First-principles data

interstitial oxygen near the interface between amorphous HfO$_2$ and monolayer WS$_2$, 0.1 Å into the monolayer WS2 from interface 1, bonded to 1 S at charge 0, bonded to 1 H + 1 Hf at charge -2 by HSE06+D3(BJ) (remark: one site in one model; a metastable level; its depth differs with its charge; this method missed its lab check) → transition level above valence band of monolayer WS2 (0/-1) 2.04 eV, transition level below conduction band of monolayer WS2 (0/-1) 0.03 eV, transition level above valence band of amorphous HfO2 (0/-1) 3.30 eV, transition level below conduction band of amorphous HfO2 (0/-1) 2.26 eV